Computed values

With rev-vdW-DF2, we obtain for Ti4MoWCr6 (space group I4/mmm, #139) (remark: doubtful: it includes the strain energy of another functional's geometry) a mixing enthalpy with respect to P4/mmm Ti2WCr3 and P4/mmm Ti2MoCr3 of -7.753 meV atom⁻¹.